r2SCAN gives an In atom (bonded to 4 O at 2.00 to 2.22 Å) in amorphous InGaZnO₄ (non-defective cell, melt-quench realization 8) (remark: such values missed their lab check, which had only other elements; a learned potential made the glass) a QCC C_Q for In-115 of -340 MHz and a quadrupole asymmetry parameter η of 0.55.
HSE06 on r2SCAN geometries gives an In atom (bonded to 5 O; to 6 O without the defect; 2.53 Å from the defect) at an O vacancy (charge 0; the missing O was bonded to 3 In and 1 Ga; nearest metals In at 1.9 Å, In at 2.2 Å, In at 2.5 Å, Ga at 3.1 Å and Ga at 3.5 Å) in amorphous In-Ga oxide (In:Ga = 3:1) (remark: such values missed their lab check, which had only other elements; a learned potential made the glass; it may ionize in a larger cell; includes a lasting rearrangement of the glass; the sign means little, as η is near 1) a QCC C_Q for In-115 of 302 MHz.
r2SCAN gives an In atom (bonded to 6 O; to 5 O without the defect; 3.97 Å from the defect) at interstitial H (charge -1; as a hydroxyl; nearest metals Ga at 2.5 Å, In at 2.8 Å, Zn at 2.8 Å, Zn at 3.2 Å and Ga at 3.3 Å) in amorphous oxide with a metal composition of In:Ga:Zn = 3:1:2 (remark: such values missed their lab check, which had only other elements; a learned potential made the glass; it may ionize in a larger cell; metals trap two of the electrons, and in HSE06 such forms are almost never as stable as charge +1; the sign means little, as η is near 1) a QCC C_Q for In-115 of 287 MHz and a quadrupole asymmetry parameter η of 0.91.
r2SCAN predicts that an In atom (bonded to 5 O; 3.16 Å from the defect) at an O vacancy (charge 0; the missing O was bonded to 1 In, 1 Ga and 1 Zn; nearest metals Ga at 1.5 Å, Zn at 1.6 Å, In at 2.1 Å, In at 3.2 Å and In at 3.4 Å) in amorphous In-Ga-Zn oxide (In:Ga:Zn = 4:2:3) (remark: such values missed their lab check, which had only other elements; a learned potential made the glass; the sign means little, as η is near 1) has a QCC C_Q for In-115 of 203 MHz and a quadrupole asymmetry parameter η of 0.95.
HSE06 on r2SCAN geometries gives an In atom (bonded to 5 O and 1 H; to 6 O without the defect; 2.01 Å from the defect) at an O vacancy holding two H (charge +2; as one H on metal and a hydroxyl; the missing O was bonded to 4 In; nearest metals In at 2.0 Å, In at 2.1 Å, In at 2.4 Å, In at 2.6 Å and In at 3.5 Å) in a-InZnO (In:Zn = 1:1) (remark: such values missed their lab check, which had only other elements; a learned potential made the glass; the sign means little, as η is near 1) a QCC C_Q for In-115 of 104 MHz.
r2SCAN with semicore states predicts that an In atom (bonded to 6 O at 2.10 to 2.35 Å) in amorphous oxide with a metal composition of In:Ga:Zn = 4:1:1 (non-defective cell, melt-quench realization 3) (remark: such values missed their lab check, which had only other elements; a learned potential made the glass) has a QCC C_Q for In-115 of 177 MHz.
r2SCAN with semicore states gives an In atom (bonded to 5 O at 2.07 to 2.29 Å) in amorphous oxide with a metal composition of In:Ga:Zn = 10:1:1 (non-defective cell, melt-quench realization 4) (remark: such values missed their lab check, which had only other elements; a learned potential made the glass) a QCC C_Q for In-115 of -285 MHz.
HSE06 on r2SCAN geometries predicts that an In atom (bonded to 5 O; 3.14 Å from the defect) at an O vacancy holding one H (charge -1; as H on metal; the missing O was bonded to 1 In, 1 Ga and 1 Zn; nearest metals In at 2.2 Å, In at 2.6 Å, Ga at 3.3 Å, Zn at 3.6 Å and Ga at 3.8 Å) in amorphous oxide with a metal composition of In:Ga:Zn = 2:1:1 (remark: such values missed their lab check, which had only other elements; a learned potential made the glass; it may ionize in a larger cell; metals trap two of the electrons, and in HSE06 such forms are almost never as stable as charge +1; includes a lasting rearrangement of the glass) has a QCC C_Q for In-115 of 321 MHz.
r2SCAN gives an In atom (bonded to 6 O at 2.09 to 2.50 Å) in amorphous oxide with a metal composition of In:Ga:Zn = 3:1:1 (non-defective cell, melt-quench realization 4) (remark: such values missed their lab check, which had only other elements; a learned potential made the glass; the sign means little, as η is near 1) a QCC C_Q for In-115 of 187 MHz and a quadrupole asymmetry parameter η of 0.92.
LAK on r2SCAN geometries gives an In atom (bonded to 5 O and 1 H; to 6 O without the defect; 1.89 Å from the defect) at an O vacancy holding one H (charge -1; as H on metal; the missing O was bonded to 2 In, 1 Ga and 1 Zn; nearest metals In at 1.8 Å, In at 1.9 Å, In at 2.7 Å, In at 3.3 Å and Ga at 3.6 Å) in amorphous oxide with a metal composition of In:Ga:Zn = 5:1:3 (remark: such values missed their lab check, which had only other elements; a learned potential made the glass; it may ionize in a larger cell; metals trap two of the electrons, and in HSE06 such forms are almost never as stable as charge +1) a QCC C_Q for In-115 of 184 MHz.
LAK on r2SCAN geometries predicts that an In atom (bonded to 5 O; 3.23 Å from the defect) at an O vacancy holding two H (charge +2; as one H on metal and a hydroxyl; the missing O was bonded to 1 In, 1 Ga and 1 Zn; nearest metals Zn at 1.7 Å, Ga at 2.0 Å, In at 2.8 Å, Zn at 3.3 Å and Zn at 3.3 Å) in amorphous In-Ga-Zn oxide (In:Ga:Zn = 5:1:6) (remark: such values missed their lab check, which had only other elements; a learned potential made the glass) has a QCC C_Q for In-115 of 186 MHz.
LAK on r2SCAN geometries predicts that an In atom (bonded to 5 O; 3.86 Å from the defect) at interstitial H (charge -1; as a hydroxyl; nearest metals Ga at 2.5 Å, In at 2.6 Å, Ga at 2.8 Å, In at 3.2 Å and In at 3.3 Å) in a-InGaO (In:Ga = 1:1) (remark: such values missed their lab check, which had only other elements; a learned potential made the glass; metals trap two of the electrons, and in HSE06 such forms are almost never as stable as charge +1) has a QCC C_Q for In-115 of 281 MHz.
r2SCAN predicts that an In atom (bonded to 6 O; 3.04 Å from the defect) at interstitial H (charge -1; as H on metal; nearest metals In at 1.8 Å, In at 2.6 Å, In at 2.7 Å, In at 3.0 Å and In at 3.1 Å) in a-InZnO (In:Zn = 5:1) (remark: such values missed their lab check, which had only other elements; a learned potential made the glass; usually not the lowest form at this charge) has a QCC C_Q for In-115 of -185 MHz and a quadrupole asymmetry parameter η of 0.21.
LAK on r2SCAN geometries predicts that an In atom (bonded to 6 O at 2.06 to 2.37 Å) in amorphous In2O3 (defect-free, quenched sample 2) (remark: such values missed their lab check, which had only other elements; a learned potential made the glass) has a QCC C_Q for In-115 of 200 MHz.
HSE06 on r2SCAN geometries gives an In atom (bonded to 6 O; to 5 O without the defect; 2.60 Å from the defect) at an O vacancy holding one H (charge +1; as H on metal; the missing O was bonded to 2 In and 2 Zn; nearest metals In at 1.9 Å, Zn at 2.5 Å, In at 2.6 Å, Zn at 3.0 Å and Zn at 3.4 Å) in amorphous oxide with a metal composition of In:Ga:Zn = 1:1:2 (remark: such values missed their lab check, which had only other elements; a learned potential made the glass) a QCC C_Q for In-115 of -238 MHz.
HSE06 on r2SCAN geometries predicts that an In atom (bonded to 5 O; 2.09 Å from the defect) at an O vacancy holding one H (charge +1; as H on metal; the missing O was bonded to 1 In and 3 Zn; nearest metals Zn at 1.7 Å, In at 2.1 Å, Zn at 2.2 Å, Zn at 2.5 Å and Zn at 3.1 Å) in a-InZnO (In:Zn = 1:3) (remark: such values missed their lab check, which had only other elements; a learned potential made the glass) has a QCC C_Q for In-115 of 118 MHz.